Simulation summary

γ-indium(II) selenide (R3m, no. 160), +1.12% [1-100]/[11-20] shear strain | r2SCAN+rVV10 | strain-induced change in total energy: 0.276 meV atom⁻¹ | tangential stress: 0.268 GPa
tetragonal Ba2GeSiN4 (I-4, no. 82) | B3PW91 | calculated energy band gap: 3.9 eV
In6PSb5 (C222), +4.5% shear strain between [100] and [010] | PBEsol | strain-induced change in total energy: 5.804 meV atom⁻¹ | tangential stress: 1.281 GPa
trigonal Ga7AlS8 (P3m1, no. 156) | rVV10 | formation energy per atom: -0.8 eV/atom
orthorhombic Sr2IrRuFe2Pb4 (C222, no. 21) | PBEsol | volume: 23 Å3/atom
monoclinic Ba2Y2Ag2S2TeSe3 (Cm, no. 8) | PBEsol | polycrystalline longitudinal sound velocity: 3.956 km/s | transverse wave speed cT in a polycrystalline solid: 2.266 km/s | θD from elastic constants: 254.4 K
cubic Nb3CuN (Pm-3m, no. 221) | MACE-MPA-0 (machine-learned potential) | B0: 238 GPa
monoclinic GaAl4P2N3 (C2, no. 5) | PBEsol+D3(BJ) | effective mass of electrons: 0.32 m_0
tetragonal Y6Pd2LiZn3 (I4mm, no. 107) | r²SCAN | average DOS within approximately ±0.4 eV of the Fermi level: 0.665 states/eV per atom
AgCuTl2S4 (I-4) | PBEsol | formation energy per atom: -0.2 eV/atom
orthorhombic Cs2TiSe3 (Cmcm, no. 63) | PBEsol | formation energy per atom: -1.3 eV/atom
cubic Mn2FeIn (F-43m, no. 216) | r²SCAN (remark: not the ground state) | average DOS within approximately ±0.2 eV of the Fermi level: 1.000 states/eV per atom | Fermi-surface average of vF: 3.019 10⁵ m/s | electron spin polarization in an energy window around EF: -67.24 % | maximum local spin moment: 3.869 μ_B
monoclinic Cs2HfCl4Br2 (C2/m, no. 12), +3% isotropic strain within the (100) plane | PBEsol | min. optical phonon freq. at Γ (imag. as negative): 33.10 1/cm | mean high-frequency relative permittivity: 3.113 | mean long-wavelength refractive index: 1.764
Na2Li2CaP2 (R-3m), on the lattice of Na2Li2SrP2 | r²SCAN | calculated smallest direct gap: 1.557 eV
SnO (Pmn21) | r2SCAN+rVV10 | unit-cell parameter a: 3.303 angstrom | unit-cell edge length b: 5.758 angstrom | ρ: 5.880 g/cm3 | nearest-neighbor distance averaged over all atoms: 2.117 angstrom | distance from oxygen to the closest atom in its first coordination shell: 2.117 angstrom | first-shell O bond distance (max.): 2.127 angstrom [experimental value: SnO (tP4, P4/nmm): density = 6.45 g/cm³]
monoclinic Li2HF (C2/m, no. 12) | r²SCAN (remark: doubtful: it includes the strain energy of another functional's geometry) | mixing energy relative to LiF and LiH in the Fm-3m structure: 18.96 meV atom⁻¹